Simulation summary

Calculations on orthorhombic Ba$_5$SiSb$_2$ (space group Pnma, No. 62) with r2SCAN+rVV10 yield a stiffness coefficient c$_{11}$ of 39.8 GPa, a stiffness coefficient c$_{12}$ of 16.5 GPa, a stiffness coefficient c$_{13}$ of 12.2 GPa, a stiffness coefficient c$_{22}$ of 54.9 GPa, a stiffness coefficient c$_{23}$ of 25.3 GPa and a stiffness coefficient c$_{33}$ of 43.6 GPa. Calculations on triclinic CsC$_2$N$_7$O$_6$ (space group P-1, No. 2) with r2SCAN meta-GGA yield a stiffness coefficient c$_{45}$ of -0.6 GPa, a stiffness coefficient c$_{46}$ of 0.1 GPa and a stiffness coefficient c$_{56}$ of -0.4 GPa. Calculations on Fe2CoPt3 (space group Cmmm) with r2SCAN meta-GGA yield a stiffness coefficient c$_{11}$ of 285 GPa, a stiffness coefficient c$_{12}$ of 205 GPa, a stiffness coefficient c$_{13}$ of 172 GPa, a stiffness coefficient c$_{22}$ of 283 GPa, a stiffness coefficient c$_{23}$ of 165 GPa and a stiffness coefficient c$_{33}$ of 321 GPa. With r2SCAN meta-GGA, we obtain for tetragonal Zn$_3$VZr$_4$ (space group P4/mmm, No. 123) a stiffness coefficient c$_{11}$ of 148 GPa, a stiffness coefficient c$_{12}$ of 97.7 GPa, a stiffness coefficient c$_{13}$ of 91.3 GPa, a stiffness coefficient c$_{33}$ of 150 GPa, a stiffness coefficient c$_{44}$ of 73.6 GPa and a stiffness coefficient c$_{66}$ of 68.0 GPa. With r2SCAN meta-GGA, we obtain for orthorhombic CoWP (space group Pnma, No. 62) a stiffness coefficient c$_{11}$ of 427 GPa, a stiffness coefficient c$_{12}$ of 236 GPa, a stiffness coefficient c$_{13}$ of 222 GPa, a stiffness coefficient c$_{22}$ of 398 GPa, a stiffness coefficient c$_{23}$ of 187 GPa and a stiffness coefficient c$_{33}$ of 508 GPa. With r2SCAN meta-GGA, we obtain for tetragonal IrNi$_2$Ti (space group P4/mmm, No. 123) a stiffness coefficient c$_{11}$ of 358 GPa, a stiffness coefficient c$_{12}$ of 210 GPa, a stiffness coefficient c$_{13}$ of 175 GPa, a stiffness coefficient c$_{33}$ of 332 GPa, a stiffness coefficient c$_{44}$ of 164 GPa and a stiffness coefficient c$_{66}$ of 156 GPa. With r2SCAN+rVV10, we obtain for triclinic C$_{20}$H$_{20}$N$_4$O$_{18}$Tb$_2$ (space group P-1, No. 2) a stiffness coefficient c$_{24}$ of 3.7 GPa, a stiffness coefficient c$_{25}$ of 2.4 GPa, a stiffness coefficient c$_{26}$ of 14.5 GPa, a stiffness coefficient c$_{34}$ of -8.8 GPa, a stiffness coefficient c$_{35}$ of -4.5 GPa and a stiffness coefficient c$_{36}$ of 9.2 GPa. With r2SCAN meta-GGA, we obtain for monoclinic Ga$_2$Sr$_2$Si (space group C2/m, No. 12) a stiffness coefficient c$_{44}$ of 47.1 GPa, a stiffness coefficient c$_{55}$ of 36.6 GPa, a stiffness coefficient c$_{66}$ of 31.9 GPa, a stiffness coefficient c$_{15}$ of -3.6 GPa, a stiffness coefficient c$_{25}$ of 5.0 GPa and a stiffness coefficient c$_{35}$ of -23.1 GPa. With r2SCAN meta-GGA, we obtain for cubic SnNiScLi (space group F-43m, No. 216) a stiffness coefficient c$_{11}$ of 170 GPa, a stiffness coefficient c$_{12}$ of 63.1 GPa and a stiffness coefficient c$_{44}$ of 86.5 GPa. Calculations on monoclinic Hg$_2$OCl (space group C2/c, No. 15) with r2SCAN+rVV10 (remark: elastically unstable) yield a stiffness coefficient c$_{11}$ of 50.4 GPa, a stiffness coefficient c$_{12}$ of 24.1 GPa, a stiffness coefficient c$_{13}$ of 15.8 GPa, a stiffness coefficient c$_{22}$ of 17.9 GPa, a stiffness coefficient c$_{23}$ of 15.4 GPa and a stiffness coefficient c$_{33}$ of 49.7 GPa. With r2SCAN meta-GGA, we obtain for orthorhombic Zn$_3$AuSr$_4$ (space group Pmm2, No. 25) a stiffness coefficient c$_{44}$ of 13.1 GPa, a stiffness coefficient c$_{55}$ of 15.5 GPa and a stiffness coefficient c$_{66}$ of 10.3 GPa. Calculations on monoclinic Rh$_4$SiSb$_3$ (space group Pm, No. 6) with r2SCAN meta-GGA yield a stiffness coefficient c$_{44}$ of 79.5 GPa, a stiffness coefficient c$_{55}$ of 82.5 GPa, a stiffness coefficient c$_{66}$ of 89.6 GPa, a stiffness coefficient c$_{15}$ of 12.4 GPa, a stiffness coefficient c$_{25}$ of 2.0 GPa and a stiffness coefficient c$_{35}$ of -0.8 GPa. With r2SCAN meta-GGA, we obtain for VCu5Zn4 (space group P4/mmm) a stiffness coefficient c$_{11}$ of 173 GPa, a stiffness coefficient c$_{12}$ of 101 GPa, a stiffness coefficient c$_{13}$ of 130 GPa, a stiffness coefficient c$_{33}$ of 154 GPa, a stiffness coefficient c$_{44}$ of 109 GPa and a stiffness coefficient c$_{66}$ of 67.5 GPa. Calculations on orthorhombic In$_4$Rh$_2$YSr (space group Amm2, No. 38) with r2SCAN meta-GGA yield a stiffness coefficient c$_{11}$ of 102 GPa, a stiffness coefficient c$_{12}$ of 84.7 GPa, a stiffness coefficient c$_{13}$ of 55.8 GPa, a stiffness coefficient c$_{22}$ of 116 GPa, a stiffness coefficient c$_{23}$ of 54.2 GPa and a stiffness coefficient c$_{33}$ of 104 GPa. Calculations on LaCuIn5 (space group P4/mmm) with r2SCAN meta-GGA yield a stiffness coefficient c$_{11}$ of 94.9 GPa, a stiffness coefficient c$_{12}$ of 33.2 GPa, a stiffness coefficient c$_{13}$ of 44.4 GPa, a stiffness coefficient c$_{33}$ of 101 GPa, a stiffness coefficient c$_{44}$ of 15.6 GPa and a stiffness coefficient c$_{66}$ of 35.8 GPa. Calculations on tetragonal CuRb$_2$F$_6$ (space group I4/mmm, No. 139) with r2SCAN meta-GGA yield a stiffness coefficient c$_{11}$ of 34.8 GPa, a stiffness coefficient c$_{12}$ of 13.8 GPa, a stiffness coefficient c$_{13}$ of 15.8 GPa, a stiffness coefficient c$_{33}$ of 34.1 GPa, a stiffness coefficient c$_{44}$ of 10.4 GPa and a stiffness coefficient c$_{66}$ of -10.3 GPa.